DFT results

## rhombohedral Hf2CSe (No. 160)
MVS results
DOS near EF (about ±0.4 eV): 0.137 states/eV per atom

## orthorhombic Sn2In4AgLiSr2 (No. 38), superlattice with 1/1 periodicity
HSE06 results
DOS near EF (about ±0.4 eV): 0.186 states/eV per atom

## rhombohedral TaSeS (No. 160), superlattice with 1/1 periodicity
r2SCAN results
DOS near EF (about ±0.4 eV): 0.625 states/eV per atom

## orthorhombic PtCoRuTa (No. 47)
HSE06 results
DOS near EF (about ±0.4 eV): 0.299 states/eV per atom

## tetragonal Ni2YGe2 (No. 129)
r2SCAN-L results
DOS near EF (about ±0.4 eV): 0.546 states/eV per atom

## TaTiSi (P4/mbm), 1 + 1 superlattice
LDA results
DOS near EF (about ±0.4 eV): 0.634 states/eV per atom

## tetragonal PdCoLa2Ge4Si2 (No. 99), superlattice with 1/1 periodicity
WC results
DOS near EF (about ±0.4 eV): 0.352 states/eV per atom

## monoclinic TiZrHfN (No. 8), superlattice with 2/2 periodicity
r2SCAN results
DOS near EF (about ±0.4 eV): 0.654 states/eV per atom